Calculated properties

With PBEsol on rescaled r2SCAN geometries, we obtain for cleavage on the (311) plane of Ir [Fm-3m] (cut between atomic planes 1.16 Å apart) (remark: not checked against measurements) a relaxed work of separation (both faces together, in the 1×1 cell) of 6.66 J/m², a rigid work of separation (both faces together, unrelaxed) of 7.10 J/m² and a peak traction (in rigid separation, estimated at r2SCAN's peak opening) of 43.7 GPa.

Calculations on cleavage on the (111) plane of TiAl [P4/mmm] (L10 structure, cut between atomic planes 2.31 Å apart, with Ti and Al outermost on both sides) with r²SCAN (remark: not checked against measurements; r2SCAN probably overstates the clean faces' magnetism) yield a relaxed work of separation (both faces together, in the 1×1 cell) of 3.40 J/m², a rigid work of separation (both faces together, unrelaxed) of 3.52 J/m², a peak traction (in rigid separation) of 23.7 GPa, an opening at the peak traction of 0.65 Å and a rigid work of separation per broken bond of 0.51 eV.

With r2SCAN+rVV10 on r2SCAN geometries, we obtain for cleavage on the (01-12) plane of Be [P63/mmc] (cut between atomic planes 0.44 Å apart, reconstructed in a cell of 2.26 × 10.60 Å) (remark: not checked against measurements) a relaxed work of separation (both faces together, for the lowest structure found in r2SCAN) of 4.76 J/m².

With GGA-PBEsol, we obtain for (0001) cleavage through a layer of substitutional Nb on Co sites in Co [P6$_3$/mmc] (4.78 Nb atoms/nm² (1 per 4 primitive surface cells), charge-neutral supercell, cleaved between atomic layers 1.98 Å apart) (remark: not checked against measurements) a relaxed work of separation (both faces together) of 4.91 J/m².

With r²SCAN, we obtain for (111) cleavage through a layer of substitutional Li on Cu sites in Cu [Fm-3m] (4.52 Li atoms/nm² (1 per 4 primitive surface cells), charge-neutral supercell, cleaved between atomic layers 2.06 Å apart) (remark: not checked against measurements) a relaxed work of separation (both faces together) of 2.85 J/m².

Calculations on cleavage on the (110) plane of TiO2 [P42/mnm] (rutile-type structure, cut between atomic planes 0.71 Å apart, with O outermost on both sides) with PBEsol on rescaled r2SCAN geometries (remark: not checked against measurements; may depend on the slab's thickness) yield a relaxed work of separation (both faces together, in the 1×1 cell) of 1.389 J/m².

Calculations on cleavage along the (110) plane of Fe [Im-3m] (bulk interplanar distance at the cut d = 1.97 Å) with r2SCAN+rVV10 on rescaled PBEsol geometries (remark: not checked against measurements) yield a relaxed work of separation (both faces together, in the 1×1 cell) of 5.71 J/m², a rigid work of separation (both faces together, unrelaxed) of 5.72 J/m² and a peak traction (in rigid separation, estimated at PBEsol's peak opening) of 34.8 GPa.

With HSE06 on r2SCAN geometries, we obtain for cleavage along the (111) plane of C [Fd-3m] (bulk interplanar distance at the cut d = 1.54 Å) (remark: not checked against measurements; may be of another magnetic state) a relaxed work of separation (both faces together, in the 1×1 cell) of 10.60 J/m².

With r2SCAN+rVV10 on r2SCAN geometries, we obtain for (111) cleavage through a layer of substitutional La on Al sites in Al [Fm-3m] (3.63 La atoms/nm² (1 per 4 primitive surface cells), charge-neutral supercell, cleaved between atomic layers 2.30 Å apart) (remark: not checked against measurements; the guests by themselves already part the crystal) a relaxed work of separation (both faces together) of 1.292 J/m².

Calculations on cleavage along the (100) plane of WSi$_2$ [I4/mmm] (C11b crystal, 3.21 × 15.60 Å cell with a stepped cleavage surface) with r²SCAN (remark: not checked against measurements) yield a relaxed work of separation (both faces together, for the lowest structure found in r2SCAN) of 5.34 J/m².

With r2SCAN+rVV10 on r2SCAN geometries, we obtain for cleavage along the (100) plane of PtAl$_2$ [Fm-3m] (fluorite phase, cleavage between atomic layers spaced by 1.47 Å, one face ending in platinum and the other in aluminum) (remark: not checked against measurements) a relaxed work of separation (both faces together, in the 1×1 cell) of 4.12 J/m², a rigid work of separation (both faces together, unrelaxed) of 4.32 J/m² and a peak traction (in rigid separation, estimated at r2SCAN's peak opening) of 23.8 GPa.

With PBEsol on rescaled r2SCAN geometries, we obtain for cleavage along the (110) plane of TiC [Fm-3m] (interlayer spacing 1.53 Å at the cut, mixed Ti/C termination on both faces) (remark: not checked against measurements) a relaxed work of separation (both faces together, in the 1×1 cell) of 8.02 J/m², a rigid work of separation (both faces together, unrelaxed) of 8.57 J/m² and a peak traction (in rigid separation, estimated at r2SCAN's peak opening) of 55.2 GPa.

With PBEsol on rescaled r2SCAN geometries, we obtain for cleavage along the (100) plane of NiAl [Pm-3m] (stepped cleavage surface, 2.86 Å × 5.72 Å surface cell) (remark: not checked against measurements; may be of another magnetic state) a relaxed work of separation (both faces together, for the lowest structure found in r2SCAN) of 5.12 J/m².

With PBEsol on rescaled r2SCAN geometries, we obtain for cleavage on the (211) plane of TiN [Fm-3m] (cut between atomic planes 0.86 Å apart, with Ti and N outermost on both sides) (remark: not checked against measurements) a relaxed work of separation (both faces together, in the 1×1 cell) of 6.40 J/m², a rigid work of separation (both faces together, unrelaxed) of 8.31 J/m² and a peak traction (in rigid separation, estimated at r2SCAN's peak opening) of 55.1 GPa.

Calculations on cleavage along the (100) plane of TiSi$_2$ [Fddd] (structure type C54, axis convention c > a > b, cut across a 0.62 Å interlayer gap, each face ending in Si atoms) with r2SCAN+rVV10 on r2SCAN geometries (remark: not checked against measurements; r2SCAN probably overstates the clean faces' magnetism) yield a relaxed work of separation (both faces together, in the 1×1 cell) of 4.32 J/m², a rigid work of separation (both faces together, unrelaxed) of 4.63 J/m² and a peak traction (in rigid separation, estimated at r2SCAN's peak opening) of 27.2 GPa.

Calculations on cleavage along the (310) plane of RuAl [Pm-3m] (interlayer spacing 0.94 Å at the cut, mixed Ru/Al termination on both faces) with PBEsol on rescaled r2SCAN geometries (remark: not checked against measurements; may be of another magnetic state) yield a relaxed work of separation (both faces together, in the 1×1 cell) of 5.65 J/m², a rigid work of separation (both faces together, unrelaxed) of 6.13 J/m² and a peak traction (in rigid separation, estimated at r2SCAN's peak opening) of 35.8 GPa.

With PBEsol on rescaled r2SCAN geometries, we obtain for cleavage on the (0001) plane of Pd2Al3 [P-3m1] (D513 structure, cut between atomic planes 1.50 Å apart, with Al outermost on both sides) (remark: not checked against measurements) a relaxed work of separation (both faces together, in the 1×1 cell) of 3.19 J/m², a rigid work of separation (both faces together, unrelaxed) of 3.29 J/m² and a peak traction (in rigid separation, estimated at r2SCAN's peak opening) of 20.9 GPa.

With PBEsol on rescaled r2SCAN geometries, we obtain for cleavage along the (0001) plane of WC [P-6m2] (WC-type structure, with a stepped cut in a cell of 5.82 × 5.82 Å at 60°) (remark: not checked against measurements) a relaxed work of separation (both faces together, for the lowest structure found in r2SCAN) of 7.97 J/m².

With r2SCAN+rVV10 on r2SCAN geometries, we obtain for cleavage along the (110) plane of NbC [Fm-3m] (interlayer spacing 1.58 Å at the cut, mixed Nb/C termination on both faces) (remark: not checked against measurements; may depend on the slab's thickness; r2SCAN probably overstates the clean faces' magnetism) a relaxed work of separation (both faces together, in the 1×1 cell) of 7.01 J/m².

With PBEsol on rescaled r2SCAN geometries, we obtain for cleavage along the (100) plane of In [I4/mmm] (body-centred tetragonal structure, cut between atomic planes 1.61 Å apart) (remark: not checked against measurements; in r2SCAN the structure is unstable, or nearly so, even before it's strained) a relaxed work of separation (both faces together, in the 1×1 cell) of 0.946 J/m², a rigid work of separation (both faces together, unrelaxed) of 0.983 J/m² and a peak traction (in rigid separation, estimated at r2SCAN's peak opening) of 4.99 GPa.

Calculations on cleavage on the (110) plane of PbTe [Fm-3m] (cut between atomic planes 2.31 Å apart, with Pb and Te outermost on both sides) with PBEsol on rescaled r2SCAN geometries (remark: not checked against measurements) yield a relaxed work of separation (both faces together, in the 1×1 cell) of 0.882 J/m², a rigid work of separation (both faces together, unrelaxed) of 0.984 J/m² and a peak traction (in rigid separation, estimated at r2SCAN's peak opening) of 6.10 GPa.

With r2SCAN+rVV10 on r2SCAN geometries, we obtain for cleavage along the (100) plane of MoSi$_2$ [I4/mmm] (C11b structure, cleaved between layers 1.60 Å apart, both surfaces terminated by Mo and Si) (remark: not checked against measurements) a relaxed work of separation (both faces together, in the 1×1 cell) of 6.21 J/m², a rigid work of separation (both faces together, unrelaxed) of 6.50 J/m² and a peak traction (in rigid separation, estimated at r2SCAN's peak opening) of 43.8 GPa.

With PBEsol on rescaled r2SCAN geometries, we obtain for cleavage through a sheet of S on Ru sites in the (0001) plane of Ru [P63/mmc] (3.95 S per nm² or 1 per 4 primitive cells of the plane, neutral cell, cut between atomic planes 2.13 Å apart) (remark: not checked against measurements) a relaxed work of separation (both faces together) of 4.65 J/m².

With RPBE on rescaled r2SCAN geometries, we obtain for cleavage along the (0001) plane of MoP [P-6m2] (structure type: WC, bulk layer spacing at the cut: 1.59 Å, terminations of the two faces: P/Mo) (remark: not checked against measurements) a relaxed work of separation (both faces together, in the 1×1 cell) of 5.13 J/m², a rigid work of separation (both faces together, unrelaxed) of 5.51 J/m² and a peak traction (in rigid separation, estimated at r2SCAN's peak opening) of 43.4 GPa.